{"compound": "Fe1 Ga5", "space_group": "I4/mcm, no. 140", "system": "indium at the gallium position (2-fold site), 1 in 20", "method": "HSE12s", "DOS within ~0.4 eV of EF [states/eV per atom]": 0.279}
{"compound": "ordered Si₀.₅Ge₀.₂Sn₀.₃", "space_group": "Imm2, no. 44", "system": "sulfur at the germanium position (next to 4 Sn), 1 in 6", "method": "r2SCAN meta-GGA", "lattice constant a [Å]": 4.017, "cell parameter along the b axis [Å]": 4.076, "lattice parameter c [Å]": 30.09, "mean dopant–neighbour distance over the 4 closest atoms [Å]": 2.728, "volume change per atom [%]": -0.464}
{"compound": "O3 W1", "space_group": "P-42₁m, no. 113", "system": "zinc at the tungsten position, 1 in 8", "method": "HSE06 hybrid DFT", "remark": "doubtful", "theoretical largest eigenvalue gap in the neighborhood of the Fermi level [eV]": 0.970, "measured": "undoped O3 W1 (monoclinic, P21/c): band gap = 2.8 eV"}
{"compound": "K2Mg2Si2O7", "space_group": "P-31m", "system": "neutral Si vacancy, 39-atom cell, from the pure elements", "method": "r²SCAN+D3(BJ)", "defect formation enthalpy ΔHf [eV]": 14.86}
{"compound": "Cd1 N2 Si1", "space_group": "I-42d, no. 122", "method": "HISS+SOC", "theoretical band-gap energy [eV]": 3.80}
{"compound": "ordered WSe₀.₅Te₁.₅", "space_group": "Pm, no. 6", "system": "2D slab, 1 layer", "method": "rVV10", "DOS within ~0.2 eV of EF [states/eV per atom]": 0.209}
{"compound": "Au2 In1 Lu2", "space_group": "P4/mbm, no. 127", "method": "HSE06 hybrid DFT", "theoretical band-gap energy [eV]": 0.00}
{"compound": "Y3PdAg2", "space_group": "P4/mmm", "system": "(110) surface, 5.0 Å film", "method": "optB88-vdW", "DOS within ~0.2 eV of EF [states/eV per atom]": 0.987}
{"compound": "Ag1 Cu1 Zn2", "space_group": "R-3m, no. 166", "system": "(11-20) surface plane, 8.2 Å film", "method": "r2SCAN meta-GGA", "remark": "doubtful: it includes the strain energy of another functional's geometry", "surface energy per unit area [J/m^2]": 1.12}
{"compound": "Ir2 La1 Sb1 Sn1", "space_group": "P4/nmm, no. 129", "system": "(100) surface plane, 6.6 Å film", "method": "DFT (PBEsol)", "DOS within ~0.2 eV of EF [states/eV per atom]": 0.720}
{"compound": "Ba1 Ni1 Si1", "space_group": "Cmce, no. 64", "system": "(001) surface plane, 15.0 Å film", "method": "HSE06 hybrid DFT", "remark": "doubtful: this k-mesh is coarse for a metal", "E_vac − EF [eV]": 3.67}
{"compound": "In2Al3P2Sb3", "space_group": "Cm", "system": "neutral In vacancy (next to 4 P), 30-atom cell, from the pure elements", "method": "MS-PBEl", "remark": "doubtful: it includes the strain energy of another functional's geometry", "defect formation enthalpy ΔHf [eV]": 3.60}
{"compound": "Cs5HBr4", "space_group": "Fmmm", "system": "Se substituting for Br (site 2 of 2), 1 in 12", "method": "r2SCAN meta-GGA", "remark": "doubtful: the run may have ended in a false, metastable or unconverged electronic or spin state", "net magnetic moment of the simulation cell (spin only) [μB]": 1, "maximum spin magnetic moment on a single atom [μB]": 0.635}
{"compound": "Ag1 In1 La1 Mg1", "space_group": "F-43m, no. 216", "method": "PET-MAD-S 1.6 (machine-learned potential)", "enthalpy of formation [eV atom⁻¹]": -0.40}
{"compound": "Au2 Rh1 Sr8", "space_group": "C2/m, no. 12", "method": "DFT (PBEsol)", "lowest q = 0 optical phonon frequency ν_opt (minus sign if imaginary) [cm-1]": 22.10}
{"compound": "Co1 Cu2 Pt2", "space_group": "R-3m, no. 166", "system": "(10-11) surface plane, 6.9 Å film", "method": "DFT (PBEsol)", "net magnetization [μB per atom]": 0.50}